Computed values

According to r²SCAN, cubic YReNi4 [F-43m] has a V/N of 13.5 A^3/atom.
At the HSE03 level, rhombohedral CdSc4Ir2 [R-3m] shows a V/N of 19.8 A^3/atom.
According to PBEsol+DMFT, orthorhombic LuNiO3 (+4.5% shear strain between [010] and [100]) has a max. long-lived d moment (PM state) of 0.704 Bohr magnetons, a maximum equal-time d-shell moment of 1.397 Bohr magnetons and an effective mass enhancement of 2.940.
At the PET-OMat-S (machine-learned potential) level, trigonal Cd3HgSeTe3 [P3m1] shows a GH of 13.78 GPa, a Young's modulus E in the Hill approximation of 36.63 GPa, a C11 of 55.90 GPa, a C12 of 29.91 GPa, a C13 of 21.47 GPa and a C33 of 63.38 GPa.
According to rVV10, monoclinic C2H5Cl [P21/c] (at 1 GPa) (remark: without LO-TO splitting) has a highest Γ-point phonon frequency of 3094 cm⁻¹.
According to PBEsol, monoclinic MnAu3Ga [P21/m] (spins alternating (010) planes) has a V/N of 16.1 A^3/atom.
According to HSE06+D3, trigonal Zr2PtS6 [P-31m] (+2% biaxial strain in the (0001) plane, other dimensions held) has a threshold energy for strong absorption (10 per micrometer) of 2.413 eV, an optical reflectance for 589 nm light of 29.71 %, a n at 589 nm of 3.396, an absorption index k at 589 nm of 0.003, a n at 193 nm of 1.928 and an absorption index k at 193 nm of 1.778.
At the MACE-MPA-0 (machine-learned potential) level, Ti2WFe3 [P4/mmm] shows a wavenumber of the lowest-lying optical phonon at the Brillouin zone centre (negative if imaginary) of 96.19 cm⁻¹.